We ran ωB97M-V//ωB97X-D3(BJ) on gaseous SiCl(OMe)3 (name: chlorotrimethoxysilane) (remark: not checked against measurements) and found that its vertical ionization energy is 10.85 eV and its adiabatic ionization energy is 9.96 eV.
We ran optB88-vdW//rev-vdW-DF2 on AlO on the (111) surface of molybdenum (remark: the same calculation in rev-vdW-DF2 missed its lab check) and found that its formation energy (against Al(s), H2O(g) and H2(g)) is -2.85 eV.
We ran PBEsol ΔSCF on r²SCAN+rVV10 geometries on a Si atom (bonded to H and 3 N) of intact adsorbed SiH(NMe2)3 on clean RuAl(110) surface (at a coverage of 1.00/nm²) (remark: its lab check passed, but had no case like this; at best metastable, as a reacted form is lower; the hole is probably overscreened in this small cell) and found that its core-level Si 2p3/2 binding energy (from the Fermi level, calibrated to one measured line) is 101.79 eV.
We ran r²SCAN+rVV10 on a Cl atom (bonded to Zr) of intact adsorbed ZrCl4 on bare, unpassivated (-111) surface of the monoclinic polymorph of HfO2 (at a coverage of 0.76/nm²) (remark: partly dissociated, with a bond stretched by over 18%) and found that its bond length Cl-Zr is 2.35 Å and its height above the adsorbate-free surface's top heavy atom is 3.5 Å.
When the band of the symmetric N-H stretch of weakly hydrogen-bonded NH2 bonded to Al (6 modes per cell) at the reacting site before the step N-H* + HfCl4 → N-HfCl3* + HCl on AlN(10-10), with one NH2 on each top Al and one H on each top N (0.9 nm² cell) is calculated with rev-vdW-DF2, the mean length of the stretching bonds is 1.025 Å.
When Mo in place of one Si atom 0.3 Å below the Si-terminated C49-TiSi2(021) surface (axes a < c < b) is calculated with r²SCAN+rVV10 on rescaled rev-vdW-DF2 geometries (remark: the same calculation in rev-vdW-DF2 missed its lab check on pure metals; the real surface would probably be partly covered by its own adatoms), the substitution energy (Mo taken from solid Mo, Si returned to solid Si) is 1.93 eV and the segregation energy (from the like site 5.1 Å deep, negative if this site is favored) is -0.36 eV.
When the 8 O atoms (those within 4 Å of the defect) at an O vacancy (charge +2; the missing O was bonded to 2 In and 1 Ga; nearest metals In at 2.2 Å, Ga at 2.3 Å, Zn at 2.8 Å and In at 3.3 Å) in amorphous InGaZnO4 of low density (4.75 g/cm³) is calculated with r²SCAN (remark: not checked against measurements; a learned potential made the glass; includes a lasting rearrangement of the glass; without the cell's charged background, about 0.2 eV higher per unit of positive charge), the mean initial-state O 1s binding-energy shift (relative to the same atoms without the defect) is 0.30 eV.
We ran PBEsol on rescaled r²SCAN geometries on a freestanding 1.28-nm-diameter nanowire oriented along the [001] direction of Si2W (space group No. 139) (75-atom W25Si50 repeat unit) (remark: this method missed its lab check on elements' work functions) and found that its work function is 4.48 eV.
We ran CCSD(T)//PBE0-D3(BJ) on the gas-phase reaction [Ga(NHMe)3]2 → 2 Ga(NHMe)3 (remark: not checked against measurements) and found that its dissociation enthalpy at 298 K is 172.6 kJ/mol.
We ran r²SCAN+rVV10 on the perovskite phase of SrSnO3 ((110)-oriented film under +2% biaxial strain, Pnma phase) (remark: not checked against measurements) and found that its strain energy relative to the stress-free cell is 42.8 meV per formula unit and its mean in-plane stress (positive if tensile) is 5.1 GPa.
When an isolated neutral Na–Cl atom pair (lowest-lying state found, measured from the free-atom dissociation limit) is calculated with scalar-relativistic r²SCAN (remark: not checked against measurements), the interaction energy (0.9 Å apart) is 68.25 eV, the interaction energy (1 Å apart) is 46.27 eV, the interaction energy (1.1 Å apart) is 32.34 eV, the interaction energy (1.2 Å apart) is 22.71 eV, the interaction energy (1.3 Å apart) is 15.44 eV and the interaction energy (1.4 Å apart) is 9.749 eV.
We ran HSE06 + Boltzmann transport with a constant mean free path on PdZr (space group No. 63) (crystal structure from r2SCAN, cell edges a, c, b in order of increasing length) (remark: the same calculation in r2SCAN missed its lab check; the lattice has imaginary phonons at 295 K in one or more functionals) and found that its apparent carrier density from the size of the mean Hall coefficient at 295 K is 2.52 ×10²² cm⁻³ and its Hall mobility at 295 K per nm of mean free path is 1.34 cm²/(V s).